Within vdW-DF, cubic AlP3N4 (space group P-43m, No. 215) is found to have a volume of 12.9 Å³/atom. tetragonal ScInN2 (scandium indium nitride) (space group P-4m2, No. 115) ([001] axis strained uniaxially by -1.2%) was studied in DFT-PBEsol (remark: without LO-TO splitting), where its highest zone-center phonon frequency equals 586 cm-1. rock-salt scandium monoarsenide (space group Fm-3m, No. 225) was studied in DFT (LDA), where its bulk modulus equals 99 GPa. orthorhombic B3P2Sb (space group Imm2, No. 44) was studied in PET-OMat-S (machine-learned potential), where its volume equals 13.6 Å³/atom. tetragonal Zn2SeTe (space group P-4m2, No. 115) was studied in PBEsol+D3(BJ), where its volume equals 24.2 Å³/atom. Within HSE06@PBE, zinc-blende cadmium monosulfide (ε_biax = -0.75% in the (111) plane) is found to have a calculated band gap of 2.02 eV. Experiment gives unstrained CdS (sphalerite, F-43m) a band gap of 2.42 eV (298 K). Within r2SCAN+SOC, Ta2RuN3 (space group P-62m) is found to have a resistivity times mean free path, ρλ (along c) of 9.457 10⁻¹⁶ Ω m². alpha-cristobalite SiO2 (space group P41212) was studied in PET-OMAD-S (machine-learned potential), where its shear modulus (Hill average) equals 37.88 GPa, its Young's modulus (Hill average) equals 55.64 GPa, its energy relative to the P3121 structure equals 0.02 meV/atom, its Poisson's ratio (Hill average) equals -0.266, its longitudinal speed of sound in a polycrystal equals 5.288 km/s and its transverse speed of sound in a polycrystal equals 4.113 km/s. Experiment gives SiO2 (P41212) a shear modulus of 39.1 GPa (α-cristobalite, 298 K, isotropic average), a Young's modulus of 65 GPa (low cristobalite, 296 K) and a Poisson's ratio of -0.16 (α-cristobalite, average over directions). Experiment gives SiO2 (amorphous) a longitudinal speed of sound of 5968 m/s (293 K, fused silica). Experiment gives SiO2 (amorphous, vitreous silica) a transverse speed of sound of 3750 m/s, or 3.75 km/s (ultrasonics). Within CHGNet 0.3.0+D3(BJ) (machine-learned potential), cubic K2AgBiCl6 (potassium silver bismuth chloride) (space group Fm-3m, No. 225) is found to have a volume of 30.1 Å³/atom. pyrite-type osmium(IV) sulfide (space group Pa-3, No. 205) was studied in DFT-PBEsol (remark: doubtful), where its density of states within about 0.4 eV of the Fermi level equals 0.057 states/eV per atom. fluorite-type strontium dichloride ([111] axis strained uniaxially by -1.5%) was studied in PBE+D3, where its calculated band gap equals 5.33 eV. When unstrained SrCl2 (Fm-3m) is measured, the band gap is 7.5 eV. antifluorite dirubidium selenide was studied in DFT (LDA), where its mean electron effective mass equals 0.29 m_e.